Simulation summary

With DFT-HSE06, we obtain for TiGeO4 (Cmmm) (at 10 GPa) a computed band gap E_g of 2.97 eV.

With DFT-PBEsol, we obtain for Mg₂CdZnTe₄ (Pmm2, #25) a lowest zone-center optical phonon frequency (negative if imaginary) of 33.88 cm⁻¹, an average ε_∞ of 7.093 and a long-wavelength refractive index n_∞ averaged over polarisation directions of 2.663.

With PET-OMAD-S (machine-learned potential), we obtain for In₄AlPBi₄ (I4̄m2, #119) (remark: without LO-TO splitting) a highest phonon wavenumber at q = 0 (without LO–TO splitting) of 276 cm⁻¹.

With DFT (LDA), we obtain for LaPd₂Al (R3̄m, #166) a formation enthalpy of -0.86 eV/atom.

Calculations on cubic double perovskite Sr₂AlNbO₆ (uniaxial strain ε = +1.6% along [110]) with AM05 yield a computed band gap E_g of 2.93 eV.

With DFT-PBEsol, we obtain for ZnAlB₄ (P6/mmm, #191) (lattice fixed to that of MgAlB₄) a mean density of states in a window of roughly ±0.2 eV centred on E_F of 0.143 states/eV per atom.

With DFT-r2SCAN, we obtain for In₇NAs₆ (R3, #146) a V/N of 26.2 Å^3/atom.

With DFT-r2SCAN, we obtain for YMoN₃ (Ama2, #40) (-0.75% isotropic strain within the (010) plane) a lattice parameter a of 3.713 Å, a b-axis length of 14.56 Å, a unit-cell parameter c of 5.365 Å, a ρ_calc of 5.196 g/cc, a mean NN distance of 1.940 Å and a shortest N–neighbor distance in the first coordination shell of 1.774 Å.